compound & space group & case & method & surface energy of the lowest termination of (001) [J/m²] \\
\hline
Ba3SiO5 & I4/mcm & face: (0 0 1) & r2SCAN+rVV10 & 0.99 \\
Ra2Pa2O7 & Fd-3m & face: (0 0 1) & r2SCAN meta-GGA & 0.74 \\